Relaxed structures from a DFT study of PH3 adsorbed on 4H-SiC(000-1), with one H on each top C atom

They can include metastable forms and reference structures, such as a clean host or a free molecule. Learned potentials proposed many of the starting structures, and made any amorphous part.

A slab (C48H27PSi48), relaxed in r2SCAN+rVV10 with the first 36 atoms held:
124
Lattice="10.6518 0 0 -5.3259 9.2248 0 0 0 28" pbc="T T F"
H 0 0 5
H 5.326 0 5
H 2.663 1.537 5
H 7.989 1.537 5
H 0 3.075 5
H 5.326 3.075 5
H -2.663 4.612 5
H 2.663 4.612 5
H 0 6.15 5
H 5.326 6.15 5
H -2.663 7.687 5
H 2.663 7.687 5
Si 0 0 6.491
Si 5.326 0 6.491
Si 2.663 1.537 6.491
Si 7.989 1.537 6.491
Si 0 3.075 6.491
Si 5.326 3.075 6.491
Si -2.663 4.612 6.491
Si 2.663 4.612 6.491
Si 0 6.15 6.491
Si 5.326 6.15 6.491
Si -2.663 7.687 6.491
Si 2.663 7.687 6.491
C 3.551 0 7.114
C 8.877 0 7.114
C 0.888 1.537 7.114
C 6.213 1.537 7.114
C -1.775 3.075 7.114
C 3.551 3.075 7.114
C 0.888 4.612 7.114
C 6.213 4.612 7.114
C -1.775 6.15 7.114
C 3.551 6.15 7.114
C -4.438 7.687 7.114
C 0.888 7.687 7.114
Si 3.551 0 9.005
Si 8.877 0 9.005
Si 0.888 1.537 9.005
Si 6.214 1.537 9.005
Si -1.775 3.075 9.005
Si 3.551 3.075 9.005
Si 0.888 4.612 9.005
Si 6.214 4.612 9.005
Si -1.775 6.15 9.005
Si 3.551 6.15 9.005
Si -4.438 7.687 9.005
Si 0.888 7.687 9.005
C 0 0 9.639
C 5.326 0 9.64
C 2.663 1.537 9.639
C 7.989 1.537 9.639
C 0 3.075 9.639
C 5.326 3.075 9.639
C -2.663 4.612 9.639
C 2.663 4.612 9.639
C 0 6.15 9.639
C 5.326 6.15 9.639
C -2.663 7.687 9.639
C 2.663 7.687 9.639
Si 0 0 11.523
Si 5.326 0 11.523
Si 2.663 1.537 11.523
Si 7.989 1.537 11.522
Si 0 3.075 11.523
Si 5.326 3.075 11.523
Si -2.663 4.612 11.523
Si 2.663 4.612 11.522
Si 0 6.15 11.523
Si 5.326 6.15 11.523
Si -2.663 7.687 11.523
Si 2.663 7.687 11.523
C 1.775 0 12.153
C 7.101 0 12.153
C -0.888 1.537 12.153
C 4.438 1.537 12.153
C 1.776 3.075 12.152
C 7.101 3.074 12.152
C -0.888 4.612 12.154
C 4.438 4.612 12.153
C 1.776 6.15 12.152
C -3.551 6.15 12.152
C -0.888 7.687 12.153
C 4.438 7.687 12.153
Si 1.775 0 14.044
Si 7.101 -0.001 14.044
Si -0.887 1.537 14.044
Si 4.438 1.537 14.044
Si 1.776 3.075 14.043
Si 7.101 3.074 14.042
Si -0.887 4.612 14.045
Si 4.438 4.612 14.045
Si 1.776 6.149 14.043
Si -3.551 6.15 14.043
Si -0.887 7.687 14.044
Si 4.438 7.687 14.044
C 0 0 14.641
C 5.326 0 14.641
C 2.663 1.538 14.641
C 7.989 1.538 14.641
C 0.001 3.074 14.639
C 5.326 3.075 14.641
C 2.663 4.612 14.641
C 7.988 4.612 14.638
C 5.326 6.149 14.641
C 0.001 6.15 14.639
C -2.663 7.687 14.641
C 2.663 7.687 14.641
H 0 0 15.742
H 5.326 -0.001 15.742
H 2.662 1.54 15.742
H 7.988 1.537 15.742
H 0.011 3.073 15.74
H 5.327 3.075 15.742
H 2.657 4.612 15.742
H 7.976 4.612 15.738
H 5.327 6.149 15.742
H 0.011 6.151 15.74
H -2.664 7.687 15.742
H 2.662 7.684 15.742
H -1.691 3.586 17.867
H -1.703 5.644 17.871
P -0.826 4.62 18.315
H -1.375 4.614 19.625

A slab (C48H27PSi48), relaxed in r2SCAN+rVV10 with the first 36 atoms held:
124
Lattice="10.6518 0 0 -5.3259 9.2248 0 0 0 28" pbc="T T F"
H 0 0 5
H 5.326 0 5
H 2.663 1.537 5
H 7.989 1.537 5
H 0 3.075 5
H 5.326 3.075 5
H -2.663 4.612 5
H 2.663 4.612 5
H 0 6.15 5
H 5.326 6.15 5
H -2.663 7.687 5
H 2.663 7.687 5
Si 0 0 6.491
Si 5.326 0 6.491
Si 2.663 1.537 6.491
Si 7.989 1.537 6.491
Si 0 3.075 6.491
Si 5.326 3.075 6.491
Si -2.663 4.612 6.491
Si 2.663 4.612 6.491
Si 0 6.15 6.491
Si 5.326 6.15 6.491
Si -2.663 7.687 6.491
Si 2.663 7.687 6.491
C 3.551 0 7.114
C 8.877 0 7.114
C 0.888 1.537 7.114
C 6.213 1.537 7.114
C -1.775 3.075 7.114
C 3.551 3.075 7.114
C 0.888 4.612 7.114
C 6.213 4.612 7.114
C -1.775 6.15 7.114
C 3.551 6.15 7.114
C -4.438 7.687 7.114
C 0.888 7.687 7.114
Si 3.551 0 9.005
Si 8.877 0 9.005
Si 0.888 1.537 9.005
Si 6.214 1.537 9.005
Si -1.775 3.075 9.005
Si 3.551 3.075 9.005
Si 0.888 4.612 9.005
Si 6.214 4.612 9.005
Si -1.775 6.15 9.005
Si 3.551 6.15 9.005
Si -4.438 7.687 9.005
Si 0.888 7.687 9.005
C 0 0 9.639
C 5.326 0 9.639
C 2.663 1.537 9.639
C 7.989 1.537 9.639
C 0 3.075 9.639
C 5.326 3.075 9.639
C -2.663 4.612 9.639
C 2.663 4.612 9.639
C 0 6.15 9.639
C 5.326 6.15 9.639
C -2.663 7.687 9.639
C 2.663 7.687 9.639
Si 0 0 11.523
Si 5.326 0 11.523
Si 2.663 1.537 11.522
Si 7.989 1.537 11.523
Si 0 3.075 11.523
Si 5.326 3.075 11.523
Si -2.663 4.612 11.522
Si 2.663 4.612 11.522
Si 0 6.15 11.523
Si 5.326 6.149 11.523
Si -2.663 7.687 11.523
Si 2.663 7.687 11.522
C 1.776 0 12.152
C 7.101 -0.001 12.152
C -0.888 1.537 12.154
C 4.438 1.537 12.153
C 1.776 3.075 12.151
C 7.101 3.075 12.153
C -0.888 4.612 12.152
C 4.438 4.612 12.153
C -3.551 6.15 12.153
C 1.775 6.149 12.153
C -0.888 7.687 12.153
C 4.438 7.687 12.153
Si 1.776 0 14.043
Si 7.101 -0.001 14.042
Si -0.888 1.537 14.045
Si 4.438 1.537 14.044
Si 1.776 3.074 14.042
Si 7.101 3.075 14.043
Si -0.887 4.612 14.043
Si 4.438 4.612 14.044
Si -3.551 6.15 14.044
Si 1.775 6.149 14.044
Si -0.888 7.687 14.044
Si 4.438 7.687 14.044
C 0.001 -0.001 14.64
C 5.326 0 14.64
C 2.663 1.537 14.64
C 7.987 1.537 14.638
C 0.001 3.075 14.637
C 5.326 3.075 14.641
C -2.663 4.612 14.64
C 2.663 4.612 14.64
C 0 6.149 14.641
C 5.326 6.149 14.641
C -2.663 7.687 14.64
C 2.663 7.687 14.64
H 5.327 0 15.742
H 2.659 1.54 15.742
H 7.98 1.535 15.739
H 0.015 3.083 15.738
H 5.326 3.074 15.742
H -2.664 4.615 15.741
H 2.66 4.609 15.742
H 0 6.148 15.742
H 5.326 6.149 15.742
H -2.663 7.688 15.742
H 2.662 7.688 15.742
H -5.319 9.221 15.741
H 9.463 1.036 17.743
H 8.813 2.984 17.788
P -0.78 2.24 18.372
H 9.132 1.966 19.552

A slab (C48H27PSi48), relaxed in r2SCAN+rVV10 with the first 36 atoms held:
124
Lattice="10.6518 0 0 -5.3259 9.2248 0 0 0 28" pbc="T T F"
H 0 0 5
H 5.326 0 5
H 2.663 1.537 5
H 7.989 1.537 5
H 0 3.075 5
H 5.326 3.075 5
H -2.663 4.612 5
H 2.663 4.612 5
H 0 6.15 5
H 5.326 6.15 5
H -2.663 7.687 5
H 2.663 7.687 5
Si 0 0 6.491
Si 5.326 0 6.491
Si 2.663 1.537 6.491
Si 7.989 1.537 6.491
Si 0 3.075 6.491
Si 5.326 3.075 6.491
Si -2.663 4.612 6.491
Si 2.663 4.612 6.491
Si 0 6.15 6.491
Si 5.326 6.15 6.491
Si -2.663 7.687 6.491
Si 2.663 7.687 6.491
C 3.551 0 7.114
C 8.877 0 7.114
C 0.888 1.537 7.114
C 6.213 1.537 7.114
C -1.775 3.075 7.114
C 3.551 3.075 7.114
C 0.888 4.612 7.114
C 6.213 4.612 7.114
C -1.775 6.15 7.114
C 3.551 6.15 7.114
C -4.438 7.687 7.114
C 0.888 7.687 7.114
Si 3.551 0 9.005
Si 8.877 0 9.005
Si 0.888 1.537 9.005
Si 6.214 1.537 9.005
Si -1.775 3.075 9.005
Si 3.551 3.075 9.005
Si 0.888 4.612 9.005
Si 6.214 4.612 9.005
Si -1.775 6.15 9.005
Si 3.551 6.15 9.005
Si -4.438 7.687 9.005
Si 0.888 7.687 9.005
C 0 0 9.639
C 5.326 0 9.639
C 2.663 1.537 9.639
C 7.989 1.537 9.639
C 0 3.075 9.639
C 5.326 3.075 9.639
C -2.663 4.612 9.639
C 2.663 4.612 9.639
C 0 6.15 9.639
C 5.326 6.15 9.639
C -2.663 7.687 9.639
C 2.663 7.687 9.639
Si 0 0 11.523
Si 5.326 0 11.523
Si 2.663 1.537 11.522
Si 7.989 1.537 11.523
Si 0 3.075 11.523
Si 5.326 3.075 11.523
Si -2.663 4.612 11.522
Si 2.663 4.612 11.523
Si 0 6.15 11.523
Si 5.326 6.149 11.523
Si -2.663 7.687 11.523
Si 2.663 7.687 11.522
C 1.775 0 12.153
C 7.101 0 12.153
C -0.888 1.537 12.153
C 4.438 1.537 12.153
C 1.775 3.075 12.153
C 7.101 3.075 12.153
C -0.888 4.612 12.152
C 4.438 4.612 12.153
C -3.551 6.149 12.153
C 1.776 6.15 12.153
C -0.888 7.687 12.153
C 4.438 7.687 12.153
Si 1.775 0 14.043
Si 7.101 0 14.043
Si -0.888 1.537 14.044
Si 4.438 1.537 14.043
Si 1.775 3.075 14.044
Si 7.101 3.075 14.044
Si -0.888 4.612 14.043
Si 4.438 4.612 14.044
Si -3.551 6.149 14.043
Si 1.775 6.149 14.043
Si -0.888 7.687 14.044
Si 4.438 7.687 14.044
C 0 0 14.641
C 5.326 0 14.638
C 2.663 1.537 14.641
C 7.989 1.537 14.641
C 0 3.075 14.641
C 5.326 3.075 14.641
C -2.663 4.612 14.641
C 2.663 4.612 14.641
C 0 6.149 14.638
C 5.326 6.149 14.641
C -2.664 7.687 14.639
C 2.663 7.687 14.641
H 0 0 15.742
H 5.326 0.001 15.739
H 2.663 1.537 15.742
H 7.988 1.537 15.742
H -0.001 3.075 15.742
H 5.326 3.074 15.742
H -2.663 4.612 15.742
H 2.663 4.613 15.742
H 0 6.148 15.739
H 5.326 6.149 15.742
H -2.664 7.687 15.739
H 2.663 7.687 15.742
H 0.306 7.691 17.834
H -1.473 6.666 17.867
H -1.472 8.719 17.855
P -0.868 7.697 18.634
